Simulation summary

r2SCAN predicts that Ti3FeS6 (space group P-31c) (remark: In frozen waves, with the same functional and other k-points, the mode nearest to the one at 73 cm⁻¹ lies at 84, so that frequency is doubtful; In frozen waves, with the same functional and other k-points, the mode nearest to the one at 102 cm⁻¹ lies at 116, so that frequency is doubtful) has a highest mode slope of 2.5 cm-1/GPa, a highest mode Gruneisen parameter of 0.48, a least Gruneisen parameter of modes from 50 cm-1 of -0.8 and a bulk modulus of 71 GPa.